Calculated properties

[r2SCAN+rVV10] Rb2Hg3Br8 [C2/m]: effective mass mn* for electrons 24° away from [101] = 0.47 m_0, me* along b = 0.61 m_0, effective mass mn* for electrons 25° away from [10−1] = 0.66 m_0
[r2SCAN+rVV10] OsCl3F [Pmma]: me*[100] = 2.6 m_0, electron m* (∥ c) = 3.9 m_0, me* along b = 4.6 m_0